Calculated properties

ZrSn$_{2}$S$_{5}$Se (Cm) by rVV10 (remark: without LO-TO splitting) → maximum zone-center phonon frequency (no LO-TO splitting) 314 cm^-1
Au$_{4}$Cu (I4/mmm) by DFT (PBEsol) (remark: without LO-TO splitting) → maximum zone-center phonon frequency (no LO-TO splitting) 201 cm^-1
Au$_{4}$Ag$_{5}$In (C2/m) by SevenNet-l3i5 (machine-learned potential) (remark: without LO-TO splitting) → maximum zone-center phonon frequency (no LO-TO splitting) 146 cm^-1
Ni$_{2}$AuSn$_{2}$Sb$_{2}$ (R$\bar{3}$m) by SevenNet-0 (machine-learned potential) (remark: without LO-TO splitting) → maximum zone-center phonon frequency (no LO-TO splitting) 148 cm^-1
FeNi4Al (C2/m) by DFT (PBEsol) (remark: without LO-TO splitting) → maximum zone-center phonon frequency (no LO-TO splitting) 354 cm^-1
HfTiN (C2/m) by SevenNet-l3i5 (machine-learned potential) (remark: without LO-TO splitting) → maximum zone-center phonon frequency (no LO-TO splitting) 433 cm^-1
Ca$_{4}$PtAu (C2/c) by DFT (PBEsol) (remark: without LO-TO splitting) → maximum zone-center phonon frequency (no LO-TO splitting) 234 cm^-1
CoAg$_{3}$Cu$_{2}$ (P3m1) by PET-OMat-S (machine-learned potential) (remark: without LO-TO splitting) → maximum zone-center phonon frequency (no LO-TO splitting) 237 cm^-1